compound  space group  theory  mean interatomic distance between zirconium and its 3 nearest neighbouring atoms [Å]  mean interatomic distance between titanium and its 3 nearest neighbouring atoms [Å]
Hf4ZrTiN4  Pm  PBEsol  2.256  2.168